DFT results

Hg10GeTcTe4S8 (P1)
functional: HSE06
theoretical lowest direct bandgap: 0.69 eV

BaWS4 (Pnna)
functional: r2SCAN
elastic shear modulus: 8 GPa
Young's modulus of elasticity: 21 GPa

Mn5Si3-type Zr₅Si₃(112̄2) surface
functional: r2SCAN
work function φ: 3.6 eV

Sc₃GeSe₂(001) surface (Immm)
functional: r2SCAN
surface energy: 0.9 J/m2